At the derived from displacements and Berry phases for the dielectric response (r²SCAN+U) level, copper titanate [Cc] shows a lowest polar transverse optical phonon frequency ωTO of 147 cm-1.

According to derived from displacements and Berry phases for the dielectric response (r²SCAN+U), Cu2Ti3O8 [C2/m] has a lowest polar transverse optical phonon frequency ωTO of 108 cm-1.

At the derived from displacements and Berry phases for the dielectric response (r²SCAN+U) level, trirutile cobalt tantalate shows a lowest polar transverse optical phonon frequency ωTO of 191 cm-1.

According to derived from displacements and Berry phases for the dielectric response (r²SCAN+U), CoGeNb₂O₈ [C2/m] has a lowest polar transverse optical phonon frequency ωTO of 100 cm-1.

According to derived from displacements and Berry phases for the dielectric response (r²SCAN+U), Cu₂MnTi₂O₈ [Pmn2₁] has a lowest polar transverse optical phonon frequency ωTO of 108 cm-1.

According to derived from displacements and Berry phases for the dielectric response (r²SCAN+U), Mn₆Ti₅Ge₇O₃₀ [P1̄] has a lowest polar transverse optical phonon frequency ωTO of 101 cm-1.